Computed values

In<sub>2</sub>O<sub>3</sub> in the amorphous phase, O atom (bonded to 4 In; 3.84 Å from the defect) at an O vacancy holding two H (charge 0; as two H on metals; the missing O was bonded to 4 In; nearest metals In at 2.0 Å, In at 2.2 Å, In at 2.3 Å, In at 2.6 Å and In at 3.7 Å) by LAK on r²SCAN geometries (remark: such values missed their lab check; a learned potential made the glass) → ¹⁷O quadrupole coupling constant (C_Q) -2.21 MHz
low-density amorphous structure of InGaZnO<sub>4</sub> at 5.24 grams per cubic centimetre, O atom (bonded to 2 In, 1 Ga and 1 Zn at 2.05 to 2.18 Å), defect-free quenched configuration #6 by HSE06 on r²SCAN geometries (remark: such values missed their lab check; a learned potential made the glass) → ¹⁷O quadrupole coupling constant (C_Q) -2.07 MHz
amorphous In-Ga-Zn oxide (In:Ga:Zn = 10:1:1), O atom (bonded to 3 In and 1 Ga; 3.40 Å from the defect) at an O vacancy (charge +2; the missing O was bonded to 3 In; nearest metals In at 1.7 Å, In at 2.3 Å, In at 2.4 Å, In at 3.1 Å and In at 3.3 Å) by r2SCAN (remark: such values missed their lab check; a learned potential made the glass; includes a lasting rearrangement of the glass) → ¹⁷O quadrupole coupling constant (C_Q) -2.27 MHz, η (EFG) 0.89
amorphous In-Ga-Zn oxide (In:Ga:Zn = 3:1:1), O atom (bonded to 4 In; 3.45 Å from the defect) at an O vacancy (charge 0; the missing O was bonded to 3 In and 1 Ga; nearest metals In at 2.1 Å, In at 2.1 Å, Ga at 2.2 Å, In at 2.4 Å and In at 2.6 Å) by LAK on r²SCAN geometries (remark: such values missed their lab check; a learned potential made the glass; it may ionize in a larger cell) → ¹⁷O quadrupole coupling constant (C_Q) -2.53 MHz
a-InGaZnO (In:Ga:Zn = 1:3:6), O atom (neighbours Ga at 1.80 Å (which has 3 O), Ga at 1.85 Å (3 O), Zn at 2.03 Å (4 O); 2.58 Å from the defect) at an O vacancy holding one H (charge -1; as H on metal; the missing O was bonded to 1 Ga and 3 Zn; nearest metals Ga at 1.8 Å, Zn at 1.9 Å, Zn at 2.2 Å, Zn at 2.6 Å and Zn at 3.3 Å) by LAK on r²SCAN geometries (remark: such values missed their lab check; a learned potential made the glass; metals trap two of the electrons, and in HSE06 such forms are almost never as stable as charge +1) → ¹⁷O quadrupole coupling constant (C_Q) 3.90 MHz, η (EFG) 0.68
amorphous In-Ga-Zn oxide (In:Ga:Zn = 1:1:2), O atom (bonded to 2 In and 2 Zn; 2.97 Å from the defect) at interstitial H (charge -1; as H on metal; nearest metals Zn at 1.7 Å, Ga at 1.7 Å, Zn at 2.9 Å, Zn at 3.0 Å and In at 3.3 Å) by HSE06 on r²SCAN geometries (remark: such values missed their lab check; a learned potential made the glass; usually not the lowest form at this charge; includes a lasting rearrangement of the glass) → ¹⁷O quadrupole coupling constant (C_Q) -1.51 MHz
amorphous In-Ga-Zn oxide (In:Ga:Zn = 1:2:1), O atom (bonded to 2 In and 1 Ga at 1.89 to 2.17 Å), defect-free, quenched sample 2 by r²SCAN with semicore states (remark: such values missed their lab check; a learned potential made the glass) → ¹⁷O quadrupole coupling constant (C_Q) 3.94 MHz